Calculated properties

When TaNb5 (C2/m, no. 12) is calculated with LAK, the N(E) within ~0.2 eV of EF is 1.327 states/eV per atom. When ordered Hf0.5Ti0.5Ga (P4/mmm, no. 123) is calculated with PBEsol+SOC, the N(E) within ~0.2 eV of EF is 0.677 states/eV per atom and the avg. Fermi velocity vF is 4.691 10⁵ m/s. When HfNbZn6 (P4/mmm) is calculated with TPSS, the N(E) within ~0.2 eV of EF is 0.481 states/eV per atom. We ran HSE12s on GaAl5 (P-6m2, no. 187) and found that its N(E) within ~0.2 eV of EF is 0.363 states/eV per atom. We ran r2SCAN+SOC on Pt3Ag2Cu (P-3m1, no. 164) (uniaxial strain ∥ [11-20]: -1%) and found that its N(E) within ~0.2 eV of EF is 0.406 states/eV per atom. When Au3AsTe4 (I-42m) (on the lattice of Cu3AsTe4) is calculated with HSE06, the N(E) within ~0.2 eV of EF is 0.141 states/eV per atom. When BaNaMg2In2 (P-3m1, no. 164) is calculated with LDA, the N(E) within ~0.2 eV of EF is 0.668 states/eV per atom. When HfMo3 (P4/mmm, no. 123) is calculated with r2SCAN, the N(E) within ~0.2 eV of EF is 0.735 states/eV per atom, the avg. Fermi velocity vF is 6.091 10⁵ m/s, the directionally averaged bare plasma frequency is 7.551 eV, the in-plane Drude plasma frequency is 7.574 eV, the unscreened plasma frequency along c is 7.504 eV and the ρ × λ (directional average) is 6.888 10⁻¹⁶ Ω m². We ran r2SCAN on MoRu2Ni2 (I4mm) and found that its N(E) within ~0.2 eV of EF is 1.143 states/eV per atom. When Sr2Ag (Pnnm) (at 1 GPa) is calculated with LDA (VWN), the N(E) within ~0.2 eV of EF is 0.677 states/eV per atom. We ran r2SCAN on Mg2RuGa3 (R-3m, no. 166) ((0001) in-plane biaxial strain of -3%, no out-of-plane cell relaxation) and found that its N(E) within ~0.2 eV of EF is 0.337 states/eV per atom, its total energy per atom referenced to zero strain is 22.34 meV/atom and its avg. in-plane stress (+ = tension) is -7.881 GPa. We ran rSCAN on SrGaSi (I41md, no. 109) and found that its N(E) within ~0.2 eV of EF is 0.390 states/eV per atom. We ran PBEsol on Ta8Al (I4/mmm, no. 139) ((001) biaxial strain, ε = -0.5%) and found that its N(E) within ~0.2 eV of EF is 1.036 states/eV per atom, its total energy per atom referenced to zero strain is 0.429 meV/atom and its avg. in-plane stress (+ = tension) is -1.010 GPa. When ZrNi2Cu (P4/mmm) is calculated with PBEsol, the N(E) within ~0.2 eV of EF is 0.342 states/eV per atom, the avg. Fermi velocity vF is 4.745 10⁵ m/s, the modulus of rigidity (Hill average) is 64.85 GPa, the Young's modulus E in the Hill approximation is 172.5 GPa, the elastic stiffness constant C11 is 220.1 GPa and the elastic stiffness constant C12 is 163.1 GPa. We ran HSE06 on NbZr2TiN4 (Pmm2, no. 25) and found that its N(E) within ~0.2 eV of EF is 0.330 states/eV per atom. We ran HSE06 on YCo2P2 (I4/mmm) (-2.4% biaxial strain in the (100) plane) and found that its N(E) within ~0.2 eV of EF is 0.201 states/eV per atom, its DOS spin polarization near EF is 13.71 %, its maximum local spin moment is 1.016 μB, its total energy per atom referenced to zero strain is 19.51 meV/atom and its avg. in-plane stress (+ = tension) is -9.995 GPa. When NbWTe4 (Cm, no. 8) is calculated with r2SCAN+rVV10, the N(E) within ~0.2 eV of EF is 0.388 states/eV per atom. When ordered ScSe0.5Te0.5 (P63/mmc, no. 194) is calculated with HSE06, the N(E) within ~0.2 eV of EF is 0.296 states/eV per atom. When Zr2PtAl3 (P3m1) (on the lattice of Ti2PtAl3) is calculated with BLYP, the N(E) within ~0.2 eV of EF is 0.813 states/eV per atom. When NiB (Cmcm) is calculated with r2SCAN, the N(E) within ~0.2 eV of EF is 0.270 states/eV per atom and the avg. Fermi velocity vF is 4.831 10⁵ m/s. When HfTiCN (Pmn21) is calculated with LDA, the N(E) within ~0.2 eV of EF is 0.299 states/eV per atom. We ran optB88-vdW on Sr4Cu2N (I4/mmm, no. 139) and found that its N(E) within ~0.2 eV of EF is 0.525 states/eV per atom. We ran HSE06 on ScTa2Ga4 (I4/mmm, no. 139) and found that its N(E) within ~0.2 eV of EF is 0.286 states/eV per atom. We ran WC on NbZrGe2As2 (P4mm, no. 99) and found that its N(E) within ~0.2 eV of EF is 0.256 states/eV per atom. We ran PBEsol on BaCaMg2In2 (P-3m1) and found that its N(E) within ~0.2 eV of EF is 0.617 states/eV per atom, its modulus of rigidity (Hill average) is 22.31 GPa, its Young's modulus E in the Hill approximation is 54.32 GPa, its elastic stiffness constant C11 is 78.01 GPa, its elastic stiffness constant C12 is 20.70 GPa and its elastic stiffness constant C13 is 13.69 GPa. We ran optPBE-vdW on PdNiP (P-62m, no. 189) (in the PdNiAs lattice) and found that its N(E) within ~0.2 eV of EF is 0.712 states/eV per atom. When CTe (P213, no. 198) is calculated with rev-vdW-DF2 (remark: doubtful), the N(E) within ~0.2 eV of EF is 0.350 states/eV per atom. We ran v2-sregTM on α-tin (uniaxial strain ∥ [110]: -1%) and found that its N(E) within ~0.2 eV of EF is 0.039 states/eV per atom. When WPd3In2 (P4/mmm, no. 123) is calculated with HSE06, the N(E) within ~0.2 eV of EF is 0.458 states/eV per atom, the modulus of rigidity (Hill average) is 53.88 GPa, the Young's modulus E in the Hill approximation is 146.0 GPa, the elastic stiffness constant C11 is 223.5 GPa, the elastic stiffness constant C12 is 126.1 GPa and the elastic stiffness constant C13 is 151.8 GPa. We ran PBEsol on rock-salt NbC (Fm-3m) and found that its N(E) within ~0.2 eV of EF is 0.359 states/eV per atom, its avg. Fermi velocity vF is 8.186 10⁵ m/s, its directionally averaged bare plasma frequency is 7.581 eV and its ρ × λ (directional average) is 7.087 10⁻¹⁶ Ω m². When VTa3 (P4/mmm, no. 123) is calculated with HSE12, the N(E) within ~0.2 eV of EF is 1.118 states/eV per atom and the avg. Fermi velocity vF is 5.816 10⁵ m/s. When AgAuS2 (C2/m, no. 12) is calculated with r2SCAN-L, the N(E) within ~0.2 eV of EF is 0.107 states/eV per atom.